First-principles data

When HfPd2Cu (P4/mmm) is calculated with PBEsol, the DOS within ~0.4 eV of EF is 0.319 states/eV per atom.

When the neutral hafnium vacancy in CHf2Mg (P6_3/mmc) (32-atom cell) is calculated with rev-vdW-DF2, the DOS within ~0.4 eV of EF is 0.661 states/eV per atom.

When a neutral gallium antisite on the tellurium site in a sheet of GaHgITe (36-atom cell) is calculated with BLYP, the total magnetic moment per cell is 1 μ_B and the maximum site-projected spin moment is 0.216 μ_B.

When the neutral zinc vacancy (site 4 of 4) in HgTe3Zn2 (Pm) (24-atom cell, from the pure elements) is calculated with SevenNet-l3i5 (machine-learned potential), the formation energy E_f is 1.43 eV.

When N substituting for S (next to 1 Cu, 1 Mn and 2 Zr) in CuMnZrS4 (Imma) (1 in 16) is calculated with PBEsol, the substitution energy E_sub is 0.58 eV.

We ran HSE06 on BiO8V2Y (I-4m2) and found that its cell volume per atom is 13.8 Å³ per atom.

When Ga2In2La3 (C2/m) is calculated with HISS, the DOS within ~0.2 eV of EF is 0.598 states/eV per atom.

When the (010) surface of Y2RhSi2 (C2/m) (6.3 Å film) is calculated with r2SCAN, the electron work function is 3.74 eV.